Relaxed structures from a DFT study of CH3CH(CH3)OH adsorbed on Ru(0001) precovered with 1.3 hfac per nm²

They can include metastable forms and reference structures, such as a clean host or a free molecule. Learned potentials proposed many of the starting structures, and made any amorphous part.

A slab (C13F12H10O5Ru100), relaxed in rev-vdW-DF2 with the first 50 atoms held:
140
Lattice="13.5531 0 0 -6.7765 11.7373 0 0 0 25" pbc="T T F"
Ru 0 1.565 6
Ru 2.711 1.565 6
Ru 5.421 1.565 6
Ru 8.132 1.565 6
Ru 10.842 1.565 6
Ru -1.355 3.912 6
Ru 1.355 3.912 6
Ru 4.066 3.912 6
Ru 6.777 3.912 6
Ru 9.487 3.912 6
Ru -2.711 6.26 6
Ru 0 6.26 6
Ru 2.711 6.26 6
Ru 5.421 6.26 6
Ru 8.132 6.26 6
Ru -4.066 8.607 6
Ru -1.355 8.607 6
Ru 1.355 8.607 6
Ru 4.066 8.607 6
Ru 6.776 8.607 6
Ru -5.421 10.955 6
Ru -2.711 10.955 6
Ru 0 10.955 6
Ru 2.711 10.955 6
Ru 5.421 10.955 6
Ru 1.355 0.782 8.138
Ru 4.066 0.782 8.138
Ru 6.777 0.782 8.138
Ru 9.487 0.782 8.138
Ru 12.198 0.782 8.138
Ru 0 3.13 8.138
Ru 2.711 3.13 8.138
Ru 5.421 3.13 8.138
Ru 8.132 3.13 8.138
Ru 10.843 3.13 8.138
Ru -1.355 5.477 8.138
Ru 1.355 5.477 8.138
Ru 4.066 5.477 8.138
Ru 6.777 5.477 8.138
Ru 9.487 5.477 8.138
Ru -2.711 7.825 8.138
Ru 0 7.825 8.138
Ru 2.711 7.825 8.138
Ru 5.421 7.825 8.138
Ru 8.132 7.825 8.138
Ru -4.066 10.172 8.138
Ru -1.355 10.172 8.138
Ru 1.355 10.172 8.138
Ru 4.066 10.172 8.138
Ru 6.777 10.172 8.138
Ru 6.767 3.892 10.248
Ru 5.408 6.261 10.248
Ru -0.017 10.956 10.246
Ru -0.007 1.563 10.274
Ru 2.706 1.572 10.278
Ru 5.417 1.563 10.284
Ru 8.132 1.559 10.281
Ru 10.844 1.574 10.278
Ru -1.36 3.914 10.277
Ru 1.349 3.917 10.286
Ru 4.074 3.917 10.275
Ru 9.483 3.91 10.276
Ru 2.711 6.244 10.29
Ru -2.7 6.256 10.284
Ru 0 6.269 10.291
Ru 8.15 6.263 10.253
Ru -4.068 8.612 10.3
Ru -1.352 8.606 10.278
Ru 1.351 8.594 10.256
Ru 4.054 8.614 10.265
Ru 6.784 8.612 10.264
Ru -5.426 10.953 10.28
Ru -2.728 10.958 10.296
Ru 2.725 10.972 10.257
Ru 5.415 10.952 10.284
Ru 1.319 0.799 12.325
Ru 4.055 0.791 12.332
Ru 6.802 0.785 12.322
Ru 9.49 0.808 12.341
Ru 12.195 0.787 12.336
Ru -0.015 3.119 12.335
Ru 2.664 3.132 12.332
Ru 8.144 3.11 12.33
Ru 10.839 3.137 12.342
Ru -1.349 5.449 12.342
Ru 9.504 5.446 12.33
Ru 1.335 5.47 12.333
Ru 6.812 5.469 12.293
Ru -2.725 7.773 12.326
Ru 5.489 7.849 12.319
Ru 2.755 7.859 12.327
Ru -1.341 10.168 12.343
Ru 1.373 10.209 12.3
Ru 6.759 10.216 12.329
Ru 5.418 3.132 12.383
Ru 8.073 7.806 12.374
Ru 4.041 10.135 12.386
Ru -4.086 10.199 12.378
Ru 4.064 5.475 12.484
Ru 0.001 7.818 12.507
O 6.68 7.52 14.066
O 3.077 9.053 14.076
C 6.471 6.126 14.28
C 1.774 9.589 14.288
O 5.072 3.406 14.356
O -1.299 9.746 14.36
C 4.408 4.565 14.514
C 5.011 5.865 14.473
C 0.806 8.467 14.489
C -0.62 8.577 14.513
O -3.894 10.143 14.52
H 3.981 0.918 14.579
H -2.926 9.897 14.662
H 1.689 0.013 14.954
F 2.409 3.345 15.015
H 4.46 6.672 14.973
F -2.674 7.485 15.004
H 1.222 7.594 15.006
F 8.692 5.96 15.164
F 2.801 11.558 15.195
C 3.201 4.389 15.43
C 7.382 5.664 15.414
C -1.376 7.632 15.433
C 1.842 10.615 15.418
C -4.231 11.241 15.437
F 2.405 5.481 15.512
F -0.838 6.401 15.532
C 3.723 0.449 15.562
F 7.309 4.339 15.643
F 0.672 11.268 15.601
H -2.154 11.67 15.928
H 3.488 1.282 16.237
F 7.065 6.295 16.578
H -5.486 9.915 16.595
F 2.157 10.018 16.599
F 3.597 4.083 16.686
F -1.456 8.148 16.685
C -4.664 10.626 16.755
H -3.825 10.093 17.228
H -5.006 11.413 17.443

A slab (C13F12H10O5Ru100), relaxed in rev-vdW-DF2 with the first 50 atoms held:
140
Lattice="13.5531 0 0 -6.7765 11.7373 0 0 0 25" pbc="T T F"
Ru 0 1.565 6
Ru 2.711 1.565 6
Ru 5.421 1.565 6
Ru 8.132 1.565 6
Ru 10.842 1.565 6
Ru -1.355 3.912 6
Ru 1.355 3.912 6
Ru 4.066 3.912 6
Ru 6.777 3.912 6
Ru 9.487 3.912 6
Ru -2.711 6.26 6
Ru 0 6.26 6
Ru 2.711 6.26 6
Ru 5.421 6.26 6
Ru 8.132 6.26 6
Ru -4.066 8.607 6
Ru -1.355 8.607 6
Ru 1.355 8.607 6
Ru 4.066 8.607 6
Ru 6.776 8.607 6
Ru -5.421 10.955 6
Ru -2.711 10.955 6
Ru 0 10.955 6
Ru 2.711 10.955 6
Ru 5.421 10.955 6
Ru 1.355 0.782 8.138
Ru 4.066 0.782 8.138
Ru 6.777 0.782 8.138
Ru 9.487 0.782 8.138
Ru 12.198 0.782 8.138
Ru 0 3.13 8.138
Ru 2.711 3.13 8.138
Ru 5.421 3.13 8.138
Ru 8.132 3.13 8.138
Ru 10.843 3.13 8.138
Ru -1.355 5.477 8.138
Ru 1.355 5.477 8.138
Ru 4.066 5.477 8.138
Ru 6.777 5.477 8.138
Ru 9.487 5.477 8.138
Ru -2.711 7.825 8.138
Ru 0 7.825 8.138
Ru 2.711 7.825 8.138
Ru 5.421 7.825 8.138
Ru 8.132 7.825 8.138
Ru -4.066 10.172 8.138
Ru -1.355 10.172 8.138
Ru 1.355 10.172 8.138
Ru 4.066 10.172 8.138
Ru 6.777 10.172 8.138
Ru 5.413 1.565 10.247
Ru 10.838 1.547 10.29
Ru 0.003 1.556 10.274
Ru 2.705 1.569 10.268
Ru 8.13 1.571 10.268
Ru -1.356 3.893 10.252
Ru 1.368 3.915 10.294
Ru 4.065 3.918 10.272
Ru 6.775 3.91 10.273
Ru 9.484 3.914 10.307
Ru -2.718 6.274 10.259
Ru 0.015 6.28 10.251
Ru 2.707 6.258 10.297
Ru 5.424 6.262 10.28
Ru 8.124 6.258 10.287
Ru -4.069 8.609 10.277
Ru -1.35 8.626 10.257
Ru 1.361 8.597 10.28
Ru 4.075 8.61 10.288
Ru 6.768 8.613 10.284
Ru -2.717 10.948 10.265
Ru 5.428 10.948 10.283
Ru -5.422 10.95 10.272
Ru 0.007 10.954 10.267
Ru 2.717 10.958 10.28
Ru 1.368 0.77 12.334
Ru 4.032 0.764 12.317
Ru 0.037 3.088 12.308
Ru 2.714 3.11 12.341
Ru 10.905 3.118 12.349
Ru -1.287 5.458 12.252
Ru 4.045 5.493 12.338
Ru 2.751 7.848 12.34
Ru 5.415 7.821 12.337
Ru 8.11 7.851 12.337
Ru 1.364 10.146 12.333
Ru -4.065 10.192 12.334
Ru -1.359 10.211 12.324
Ru 4.061 10.167 12.336
Ru 6.783 10.172 12.339
Ru 6.732 0.737 12.379
Ru 12.219 0.747 12.351
Ru 9.47 0.803 12.358
Ru 5.363 3.121 12.403
Ru 8.179 3.165 12.441
Ru 1.333 5.467 12.386
Ru 6.805 5.458 12.356
Ru 9.564 5.52 12.35
Ru -2.72 7.853 12.41
Ru 0.007 7.869 12.401
O 8.638 1.839 14.075
O 7.272 4.288 14.094
O -0.206 5.59 14.059
C 7.4 1.25 14.328
C 6.131 3.538 14.349
O -3.314 5.756 14.323
C -0.278 6.953 14.341
C 6.207 2.089 14.434
C -2.947 7.071 14.427
O 11.241 3.4 14.462
C -1.595 7.6 14.468
H 11.658 0.767 14.572
H 10.926 4.34 14.652
F 8.32 7.65 14.899
H 5.376 1.619 14.965
H -1.53 8.572 14.963
F 4.848 5.453 15.052
F 1.951 6.9 15.238
F 1.734 11.05 15.188
H -0.465 1.628 15.281
C -3.934 7.794 15.343
C 7.523 0.21 15.434
C 12.035 1.352 15.446
C 5.244 4.196 15.405
C 0.673 7.281 15.492
F -3.708 9.122 15.465
F 4.122 3.478 15.649
F -0.407 11.263 15.628
C 11.174 2.575 15.671
H 10.122 2.281 15.81
F 0.688 8.597 15.792
H 11.974 0.668 16.305
F 7.837 0.808 16.618
F 5.913 4.321 16.577
F 0.289 6.616 16.618
F -3.91 7.264 16.587
H -0.866 3.768 16.665
C -1.901 3.434 16.83
H 11.01 4.32 16.952
H 11.608 2.857 17.764

A slab (C13F12H10O5Ru100), relaxed in rev-vdW-DF2 with the first 50 atoms held:
140
Lattice="13.5531 0 0 -6.7765 11.7373 0 0 0 25" pbc="T T F"
Ru 0 1.565 6
Ru 2.711 1.565 6
Ru 5.421 1.565 6
Ru 8.132 1.565 6
Ru 10.842 1.565 6
Ru -1.355 3.912 6
Ru 1.355 3.912 6
Ru 4.066 3.912 6
Ru 6.777 3.912 6
Ru 9.487 3.912 6
Ru -2.711 6.26 6
Ru 0 6.26 6
Ru 2.711 6.26 6
Ru 5.421 6.26 6
Ru 8.132 6.26 6
Ru -4.066 8.607 6
Ru -1.355 8.607 6
Ru 1.355 8.607 6
Ru 4.066 8.607 6
Ru 6.776 8.607 6
Ru -5.421 10.955 6
Ru -2.711 10.955 6
Ru 0 10.955 6
Ru 2.711 10.955 6
Ru 5.421 10.955 6
Ru 1.355 0.782 8.138
Ru 4.066 0.782 8.138
Ru 6.777 0.782 8.138
Ru 9.487 0.782 8.138
Ru 12.198 0.782 8.138
Ru 0 3.13 8.138
Ru 2.711 3.13 8.138
Ru 5.421 3.13 8.138
Ru 8.132 3.13 8.138
Ru 10.843 3.13 8.138
Ru -1.355 5.477 8.138
Ru 1.355 5.477 8.138
Ru 4.066 5.477 8.138
Ru 6.777 5.477 8.138
Ru 9.487 5.477 8.138
Ru -2.711 7.825 8.138
Ru 0 7.825 8.138
Ru 2.711 7.825 8.138
Ru 5.421 7.825 8.138
Ru 8.132 7.825 8.138
Ru -4.066 10.172 8.138
Ru -1.355 10.172 8.138
Ru 1.355 10.172 8.138
Ru 4.066 10.172 8.138
Ru 6.777 10.172 8.138
Ru 5.419 6.266 10.244
Ru -0.018 10.949 10.242
Ru -0.005 1.561 10.28
Ru 2.701 1.573 10.281
Ru 5.42 1.573 10.286
Ru 8.137 1.567 10.285
Ru 10.848 1.568 10.276
Ru -1.357 3.908 10.284
Ru 1.351 3.903 10.287
Ru 4.074 3.912 10.268
Ru 6.772 3.907 10.269
Ru 9.484 3.901 10.282
Ru 2.698 6.244 10.279
Ru -2.699 6.253 10.287
Ru -0.004 6.268 10.301
Ru 8.137 6.256 10.269
Ru -4.069 8.607 10.286
Ru -1.349 8.601 10.271
Ru 1.356 8.59 10.254
Ru 4.061 8.614 10.263
Ru 6.784 8.616 10.264
Ru -2.727 10.947 10.286
Ru -5.428 10.951 10.277
Ru 2.724 10.967 10.255
Ru 5.419 10.952 10.284
Ru 6.793 0.739 12.31
Ru 1.32 0.789 12.329
Ru 4.063 0.759 12.316
Ru 9.498 0.798 12.335
Ru 12.196 0.775 12.339
Ru 0.002 3.113 12.34
Ru 10.844 3.123 12.341
Ru -1.354 5.435 12.342
Ru 1.334 5.465 12.338
Ru 9.511 5.468 12.326
Ru -2.727 7.773 12.321
Ru 2.768 7.85 12.335
Ru 5.468 7.84 12.306
Ru 8.116 7.817 12.326
Ru -1.347 10.156 12.343
Ru 1.366 10.2 12.296
Ru 6.763 10.166 12.332
Ru 2.732 3.115 12.369
Ru 8.112 3.098 12.371
Ru 4.055 5.521 12.385
Ru 6.794 5.536 12.385
Ru 4.039 10.13 12.392
Ru -4.091 10.176 12.372
Ru 5.423 3.055 12.457
Ru -0.003 7.814 12.507
O 4.012 3.323 14.097
O 6.836 3.33 14.093
O 3.059 9.073 14.078
C 4.112 4.688 14.346
C 6.735 4.697 14.337
C 1.75 9.594 14.286
C 5.421 5.323 14.439
O -1.322 9.735 14.361
C 0.789 8.466 14.487
C -0.64 8.566 14.512
O -3.917 10.142 14.525
H 4.041 0.818 14.574
H -2.947 9.911 14.679
H 1.664 0.032 14.862
H 5.418 6.283 14.96
F -2.692 7.462 15.033
H 1.209 7.598 15.008
F 1.817 4.905 15.055
F 9.024 4.854 15.066
F 2.768 11.57 15.189
C 3.119 5.116 15.421
C 7.735 5.156 15.396
C -1.387 7.62 15.442
C 1.804 10.63 15.407
C -4.286 11.261 15.4
F -0.843 6.393 15.54
C 3.664 0.466 15.564
F 7.678 6.494 15.606
F 0.634 11.29 15.568
F 3.232 6.426 15.736
H 3.373 1.37 16.117
H -2.266 11.717 16.074
H -5.635 9.999 16.523
F 3.309 4.403 16.559
F 7.492 4.549 16.583
F 2.101 10.045 16.599
F -1.453 8.142 16.693
C -4.797 10.686 16.708
H -3.998 10.134 17.226
H -5.144 11.495 17.367

A slab (C13F12H10O5Ru100), relaxed in rev-vdW-DF2 with the first 50 atoms held:
140
Lattice="13.5531 0 0 -6.7765 11.7373 0 0 0 25" pbc="T T F"
Ru 0 1.565 6
Ru 2.711 1.565 6
Ru 5.421 1.565 6
Ru 8.132 1.565 6
Ru 10.842 1.565 6
Ru -1.355 3.912 6
Ru 1.355 3.912 6
Ru 4.066 3.912 6
Ru 6.777 3.912 6
Ru 9.487 3.912 6
Ru -2.711 6.26 6
Ru 0 6.26 6
Ru 2.711 6.26 6
Ru 5.421 6.26 6
Ru 8.132 6.26 6
Ru -4.066 8.607 6
Ru -1.355 8.607 6
Ru 1.355 8.607 6
Ru 4.066 8.607 6
Ru 6.776 8.607 6
Ru -5.421 10.955 6
Ru -2.711 10.955 6
Ru 0 10.955 6
Ru 2.711 10.955 6
Ru 5.421 10.955 6
Ru 1.355 0.782 8.138
Ru 4.066 0.782 8.138
Ru 6.777 0.782 8.138
Ru 9.487 0.782 8.138
Ru 12.198 0.782 8.138
Ru 0 3.13 8.138
Ru 2.711 3.13 8.138
Ru 5.421 3.13 8.138
Ru 8.132 3.13 8.138
Ru 10.843 3.13 8.138
Ru -1.355 5.477 8.138
Ru 1.355 5.477 8.138
Ru 4.066 5.477 8.138
Ru 6.777 5.477 8.138
Ru 9.487 5.477 8.138
Ru -2.711 7.825 8.138
Ru 0 7.825 8.138
Ru 2.711 7.825 8.138
Ru 5.421 7.825 8.138
Ru 8.132 7.825 8.138
Ru -4.066 10.172 8.138
Ru -1.355 10.172 8.138
Ru 1.355 10.172 8.138
Ru 4.066 10.172 8.138
Ru 6.777 10.172 8.138
Ru 2.705 10.952 10.247
Ru -0.009 1.57 10.292
Ru 2.726 1.565 10.29
Ru 5.429 1.565 10.29
Ru 8.13 1.568 10.276
Ru 10.841 1.561 10.267
Ru -1.364 3.911 10.282
Ru 1.368 3.92 10.265
Ru 4.069 3.917 10.268
Ru 6.774 3.913 10.288
Ru 9.491 3.912 10.28
Ru -2.719 6.261 10.28
Ru -0.005 6.258 10.27
Ru 2.718 6.275 10.255
Ru 5.426 6.253 10.283
Ru 8.142 6.261 10.286
Ru -4.063 8.602 10.275
Ru -1.354 8.602 10.277
Ru 1.352 8.604 10.262
Ru 4.077 8.609 10.265
Ru 6.783 8.608 10.284
Ru -5.422 10.934 10.28
Ru -2.709 10.941 10.269
Ru -0.008 10.958 10.26
Ru 5.421 10.961 10.269
Ru 1.388 0.742 12.305
Ru 6.798 0.763 12.33
Ru 8.103 3.143 12.333
Ru 0.073 3.162 12.334
Ru -1.379 5.498 12.331
Ru 6.819 5.499 12.338
Ru 9.496 5.467 12.337
Ru -2.705 7.818 12.34
Ru 0.002 7.832 12.332
Ru 5.43 7.802 12.332
Ru 8.135 7.827 12.339
Ru 2.701 7.867 12.321
Ru -4.056 10.125 12.329
Ru -1.342 10.14 12.324
Ru 1.32 10.153 12.316
Ru 4.078 0.718 12.364
Ru 9.427 0.769 12.396
Ru 12.259 0.815 12.441
Ru 2.712 3.089 12.406
Ru 5.419 3.114 12.354
Ru 10.881 3.111 12.357
Ru 1.346 5.542 12.378
Ru 4.092 5.542 12.422
Ru 4.032 10.132 12.388
Ru 6.777 10.189 12.369
O 11.336 1.931 14.088
O 1.311 3.328 14.088
O 4.12 3.288 14.082
O 5.955 11.238 14.086
C 10.196 1.174 14.338
C 1.421 4.696 14.33
C 4.721 10.642 14.337
C 4.043 4.654 14.365
C 2.743 5.307 14.449
C 3.516 11.461 14.429
O 4.159 0.729 14.538
H 1.442 0.675 14.577
H 4.124 1.692 14.791
H -3.553 10.697 14.905
H 2.754 6.26 14.981
H 2.69 10.983 14.96
F 8.918 3.083 15.063
F -0.864 4.85 15.064
F 6.321 4.772 15.136
F 5.855 8.724 15.205
C 9.309 1.821 15.4
C 0.425 5.143 15.396
C 4.852 9.603 15.443
C -3.472 11.671 15.428
C 5.023 4.999 15.48
C 1.938 0.567 15.568
F 8.182 1.102 15.63
F 0.489 6.474 15.634
F 3.706 8.897 15.624
F 4.925 6.28 15.879
H 1.991 1.571 16.017
H -5.505 11.671 16.172
F 9.97 1.926 16.578
F 4.777 4.211 16.567
F 0.669 4.509 16.573
F 5.14 10.204 16.63
H -1.753 11.042 16.58
C -2.741 11.492 16.746
H 4.169 0.724 17.252
H -3.32 10.835 17.412
